Computed values

Compound & Symmetry & Method & Result \\
\hline
trigonal Ru$_2$CoBa$_3$O$_9$ & P-3m1, #164 & r²SCAN+U & elastic modulus c$_{11}$ 264 GPa; elastic modulus c$_{12}$ 98.0 GPa; elastic modulus c$_{13}$ 85.9 GPa; elastic modulus c$_{33}$ 274 GPa; elastic modulus c$_{44}$ 68.5 GPa; elastic modulus c$_{14}$ 16.8 GPa \\
hexagonal PtMgNd & P-62m, #189 & r²SCAN & imaginary part of the interband dielectric function at 0.5 eV 73; imaginary part of the interband dielectric function at 0.75 eV 52; imaginary part of the interband dielectric function at 1 eV 39; imaginary part of the interband dielectric function at 1.25 eV 27; imaginary part of the interband dielectric function at 1.5 eV 17; imaginary part of the interband dielectric function at 2 eV 20 \\
rhombohedral PtRh$_6$Ba$_3$B$_2$ & R-3m, #166 & r²SCAN & reflectivity for light of wavelength 450 nm 43 %; reflectivity for light of wavelength 550 nm 47 %; reflectivity for light of wavelength 633 nm 51 %; reflectivity for light of wavelength 650 nm 52 % \\
Rh4In3Ga & P4/mmm & r²SCAN & worst-axis ρ$_{0λ}$ 18.6 ×10⁻¹⁶ Ω m² \\